Calculated properties

BeZnCd8S4Te6 in Pm / HSE / mean distance from Be to its nearest neighbour: 2.067 Å / mean distance from Zn to its nearest neighbour: 2.343 Å